DFT results

Q: What does PBEsol give for MnInAl (space group Pmmm, no. 47)?
A: The bulk modulus B is 96 GPa.

Q: What does PBEsol give for Zr4Si4SeS3 (space group I4mm, no. 107)?
A: The bulk modulus B is 131 GPa.

Task: estimate the PBEsol result for Cs2PdClBr3 (space group Amm2, no. 38).
Answer: bulk modulus B 10 GPa

Task: estimate the GFN1-xTB (tight binding) result for GaAl4PAs4 (space group Imm2, no. 44).
Answer: bulk modulus B 66 GPa

Task: estimate the SOGGA result for Ru2Ni (space group I4/mmm, no. 139).
Answer: bulk modulus B 297 GPa

Q: What does MACE-MPA-0 (machine-learned potential) give for MgSnTe2 (space group R-3m, no. 166)?
A: The bulk modulus B is 41 GPa.

Task: estimate the PBEsol result for InGaBSb3 (space group Cm).
Answer: bulk modulus B 59 GPa

Q: What does MACE-MPA-0 (machine-learned potential) give for Hf4GaSnN2 (space group P-6m2, no. 187)?
A: The bulk modulus B is 142 GPa.

Task: estimate the PET-OMAD-S (machine-learned potential) result for wurtzite zinc selenide (space group P63mc, no. 186) (pressure: 2 GPa).
Answer: bulk modulus B 71 GPa
When ZnSe (F-43m) at ambient pressure is measured, the bulk modulus is 61.8 GPa.

Q: What does HSE06 give for ZrTaV2Ge2 (space group P4mm)?
A: The bulk modulus B is 187 GPa.

Q: What does r2SCAN give for Ge3C (space group R-3m)?
A: The bulk modulus B is 98 GPa.

Task: estimate the r2SCAN+D3(BJ) result for MoNbS2Se2 (space group P-6m2, no. 187).
Answer: bulk modulus B 54 GPa

Task: estimate the PBEsol result for InB4N5 (space group Imm2, no. 44).
Answer: bulk modulus B 304 GPa

Q: What does PBEsol give for Mg2CdZnTe4 (space group P3m1, no. 156)?
A: The bulk modulus B is 40 GPa.

Q: What does PET-OMAD-S (machine-learned potential) give for SnSi5 (space group I-4m2)?
A: The bulk modulus B is 76 GPa.

Q: What does MACE-MPA-0 (machine-learned potential) give for B3NP2 (space group Imm2, no. 44)?
A: The bulk modulus B is 182 GPa.

Task: estimate the PET-OMat-S (machine-learned potential) result for Sr2CaSnTe4 (space group P2/m, no. 10).
Answer: bulk modulus B 34 GPa

Q: What does PBEsol give for K2CaMgAs2 (space group P-4m2, no. 115)?
A: The bulk modulus B is 27 GPa.

Task: estimate the MACE-MPA-0 (machine-learned potential) result for Zr2PdCu (space group P4/mmm, no. 123).
Answer: bulk modulus B 114 GPa

Task: estimate the PET-OMAD-S (machine-learned potential) result for RbIrS2 (space group R3m).
Answer: bulk modulus B 75 GPa

Task: estimate the PET-MAD-S 1.6+D3(BJ) (machine-learned potential) result for Ca3SeC3 (space group P-6m2, no. 187).
Answer: bulk modulus B 64 GPa

Task: estimate the PBEsol result for AlIn5SbAs5 (space group P1, no. 1).
Answer: bulk modulus B 50 GPa

Q: What does PET-MAD-S 1.6 (machine-learned potential) give for LuCuSi (space group P63mc) (remark: doubtful)?
A: The bulk modulus B is 93 GPa.

Task: estimate the PET-OMat-S (machine-learned potential) result for TaGaAl2 (space group I4/mmm, no. 139).
Answer: bulk modulus B 128 GPa

Task: estimate the HSE06+D3(BJ) result for HgP2 (space group P63/mmc, no. 194).
Answer: bulk modulus B 37 GPa

Q: What does PET-MAD-S 1.6 (machine-learned potential) give for KMgPCl6 (space group P312, no. 149)?
A: The bulk modulus B is 20 GPa.

Task: estimate the rVV10 result for ZrWS2Te2 (space group P3m1).
Answer: bulk modulus B 39 GPa

Q: What does SevenNet-l3i5 (machine-learned potential) give for RbK2OCl (space group P4/mbm, no. 127)?
A: The bulk modulus B is 17 GPa.

Q: What does PET-OMAD-S (machine-learned potential) give for Sc4AsTe3 (space group Cmmm, no. 65)?
A: The bulk modulus B is 72 GPa.

Task: estimate the rVV10 result for Pb2CdO2I2 (space group C2/m, no. 12).
Answer: bulk modulus B 34 GPa

Task: estimate the PBEsol result for Fe3GaSb2 (space group P6/mmm).
Answer: bulk modulus B 130 GPa

Task: estimate the MACE-MPA-0 (machine-learned potential) result for KTlPdClBr3 (space group Pm, no. 6).
Answer: bulk modulus B 9 GPa